DFT results

[HSE] MoWS2Te2 (space group R3m), Bi_Mo, 1 in every 4 substituted (remark: doubtful: the moment doesn't fit the electron count, so bands are partly filled on this k-mesh): theoretical occupied-unoccupied gap = 0.000 eV, net μ_spin per cell = 1.5 μ_B, highest spin magnetic moment among all atomic sites = 0.214 μ_B
[DFT-LDA] SnSi3C2Ge2 (110) (space group Fmm2), 12.3 Å slab: IP = 4.81 eV
[GGA-PBEsol] Mo4W3Nb2 (space group P-3m1): compression modulus = 273 GPa
[r²SCAN+D3(BJ)+SOC] Ta4Al3 (space group P6/mmm): D(E) averaged from about 0.4 eV below to about 0.4 eV above EF = 0.690 states/eV per atom
[DFT-LDA] LaCaSe2 (space group P4/mmm), Ca_La⁰, 32-site supercell: D(E) averaged from about 0.4 eV below to about 0.4 eV above EF = 0.265 states/eV per atom
[optB86b-vdW] α-ZrBaP2O8, Cl_O (site 2 of 3), 1 in every 32 substituted: net μ_spin per cell = 0.999 μ_B, highest spin magnetic moment among all atomic sites = 0.311 μ_B
[GGA-PBEsol] Pt3Pd2Cu (space group P-3m1): D(E) averaged from about 0.2 eV below to about 0.2 eV above EF = 1.510 states/eV per atom
[MACE-MPA-0 (machine-learned potential)] In4Sc4Te7Se (space group R3m): Debye temperature ΘD from the average sound velocity = 188.9 K
[PET-OMAD-S (machine-learned potential)] Rb2NaRhCl6 (space group P-3m1), (11-20) surface, 10.4 Å film: surface energy = 0.15 J/m2
[HSE] Ti2CoSe4 (space group C2/m): D(E) averaged from about 0.2 eV below to about 0.2 eV above EF = 0.232 states/eV per atom, spin polarization ratio near the Fermi energy = -54.83 %, highest spin magnetic moment among all atomic sites = 1.971 μ_B
[r²SCAN+SOC] Ga2RhSc3 (space group P4/mmm): D(E) averaged from about 0.4 eV below to about 0.4 eV above EF = 0.454 states/eV per atom
[r²SCAN] ZnAs2 (space group P43212), (001) surface, 9.7 Å film: surface energy = 0.44 J/m2
[r²SCAN] Zn3AgTi12 (space group P4/mmm), Li_Zn (site 1 of 2), 1 in every 6 substituted: lattice parameter along the a axis = 4.023 angstrom, c = 16.14 angstrom, ⟨dNN⟩ (dopant site, 12-fold coordination) = 2.850 angstrom, relative change in volume per atom = 0.435 %
[PBEsol+SOC] Ce2Ni2Sn (space group Immm), (010) surface, 11.5 Å film: D(E) averaged from about 0.2 eV below to about 0.2 eV above EF = 2.327 states/eV per atom, highest spin magnetic moment among all atomic sites = 0.608 μ_B, maximum on-site orbital magnetic moment (absolute value) = 0.275 μ_B
[MACE-MPA-0 (machine-learned potential)] NiRuCa2Ge2 (space group P-4m2), Co_Ru, 1 in every 4 substituted: energy of substitution = 0.22 eV
[HSE] NiAg2Ba2O2Se2 (space group I4/mmm), As_Se, 1 in every 8 substituted (remark: doubtful: it includes the strain energy of another functional's geometry): energy of substitution = 2.02 eV
[r²SCAN] SnCdAg2S3Se (space group Cm), Zn_Ag, 1 in every 8 substituted: lattice parameter along the a axis = 8.296 angstrom, b lattice parameter = 8.220 angstrom, c = 7.228 angstrom, ⟨dNN⟩ (dopant site, 4-fold coordination) = 2.394 angstrom, relative change in volume per atom = -0.419 %
[r²SCAN] V2TaNbO8 (space group Immm), neutral Ta-on-V antisite, 36-atom cell, from the pure elements (remark: doubtful: the run may have ended in a false, metastable or unconverged electronic or spin state): defect formation energy = -1.16 eV
[MS1] GaIn4Sc5 (101) (space group P4/mmm), 9.4 Å slab: work function φ = 3.52 eV
[r²SCAN] Ba2PN3 (space group P-1) (remark: doubtful): harmonic mean of the directional hole effective masses = 1.670 m_0
[SevenNet-l3i5 (machine-learned potential)] CdBiO3 (space group R3): G_VRH = 30.42 GPa, aggregate Young's modulus Y (VRH) = 82.39 GPa, elastic constant C11 = 166.7 GPa, elastic constant C12 = 99.12 GPa, elastic constant C13 = 63.41 GPa, elastic constant C33 = 105.2 GPa
[B1WC] LaMgNO (space group Pmc2_1): theoretical electronic band gap = 2.01 eV
[HISS] GaIn4Te5 (001) (space group Immm), 10.8 Å slab: D(E) averaged from about 0.2 eV below to about 0.2 eV above EF = 0.323 states/eV per atom
[HISS] GaAu2LaSi (100) (space group P4/nmm), 8.7 Å slab (remark: doubtful: it includes the strain energy of another functional's geometry): surface energy = 1.29 J/m2